Calculated properties

formula; space group; method; remark; DOS near EF (about ±0.2 eV) [states/eV per atom]; mean Fermi speed [10⁵ m/s]; spin polarisation in the vicinity of the Fermi level [%]; maximum local spin moment [μB]
CdCoO₂; P4/mmm, No. 123; DFT-PBE; not the ground state; 1.001; 1.096; -96.93; 2.599